Calculations on an O atom (neighbours In at 2.09 Å (which has 5 O), In at 2.10 Å (5 O), In at 2.14 Å (5 O); 2.63 Å from the defect) at an O vacancy (charge +2; the missing O was bonded to 2 In and 2 Zn; nearest metals Zn at 2.2 Å, In at 2.4 Å, In at 2.4 Å, Ga at 3.0 Å and Zn at 3.5 Å) in InGaZnO4 with an amorphous structure with LAK on r²SCAN geometries (remark: such values missed their lab check; a learned potential made the glass; includes a lasting rearrangement of the glass) yield a C_Q (e²qQ/h) of ¹⁷O of 3.80 MHz and an EFG asymmetry parameter η of 0.28.